First-principles data

1. cubic Ta3NbFe4Co4Ga4 (P-43m), -3% biaxial strain in the (111) plane: DFT (PBEsol) a-axis lattice constant 5.797 Å, ρ_calc 11.73 g/cc, average nearest-neighbor distance ⟨dNN⟩ 2.473 Å, smallest first-neighbour distance of gallium 2.469 Å, maximum first-shell bond length around gallium 2.630 Å, strain component in the direction normal to (111) 2.678 %
2. cubic V3Si, +1.5% uniaxial strain along [111]: DFT (r2SCAN) a-axis lattice constant 4.690 Å, ρ_calc 5.827 g/cc, average nearest-neighbor distance ⟨dNN⟩ 2.414 Å, smallest first-neighbour distance of silicon 2.621 Å, maximum first-shell bond length around silicon 2.622 Å, avg. transverse strain εT -0.521 %; vs measured: unstrained V3Si (A15, Pm-3n): a = 4.722 Å; unstrained V3Si (cubic, Pm-3n): density 5.74 g/cm³ (theoretical density)
3. monoclinic Zn4Sn3SiP8 (C2), +2.4% biaxial strain in the (001) plane: hybrid DFT (HSE06) a-axis lattice constant 8.105 Å, lattice parameter b 11.39 Å, lattice parameter c 7.822 Å, ρ_calc 4.110 g/cc, average nearest-neighbor distance ⟨dNN⟩ 2.387 Å, smallest first-neighbour distance of tin 2.500 Å
4. tetragonal TiNb2Si2 (P4/mbm): DFT (r2SCAN) a-axis lattice constant 6.668 Å, lattice parameter c 3.493 Å, ρ_calc 6.199 g/cc, average nearest-neighbor distance ⟨dNN⟩ 2.514 Å